First-principles data

* orthorhombic ordered Hf₀.₅Zr₀.₅B₂ in Pmmm: optB88-vdW density of states within about 0.2 eV of the Fermi level 0.095 states/eV per atom